Calculated properties

| formula | symmetry | functional | optical reflectivity R at 450 nm [%] | optical reflectivity R at 550 nm [%] | optical reflectivity R at 633 nm [%] | optical reflectivity R at 650 nm [%] |
|---|---|---|---|---|---|---|
| Hf4PdZn | Cmmm | r2SCAN meta-GGA | 54 | 52 | 53 | 53 |
| Al5Ga2 | C2/c, No. 15 | r2SCAN meta-GGA | 92 | 92 | 91 | 91 |
| AgSr2As | Amm2, No. 38 | r2SCAN+rVV10 | 35 | 39 | 43 | 41 |
| Mn3ScGe2 | P63/mmc, No. 194 | r2SCAN meta-GGA | 43 | 47 | 48 | 49 |